Simulation summary

CuGa2AsSe2 [I-4m2]
functional: HSE06 + spin-orbit coupling
undoped Seebeck coefficient (600 K): -485 μV/K
undoped Seebeck coefficient (900 K): -315 μV/K

Ag2CdSnSeS3 [Cm]
functional: HSE06 + spin-orbit coupling
undoped Seebeck coefficient (best conducting, 600 K): -353 μV/K
undoped Seebeck coefficient (best conducting, 900 K): -251 μV/K
undoped Seebeck coefficient (second, 600 K): -792 μV/K
undoped Seebeck coefficient (second, 900 K): -557 μV/K
undoped Seebeck coefficient (third, 600 K): -820 μV/K
undoped Seebeck coefficient (third, 900 K): -507 μV/K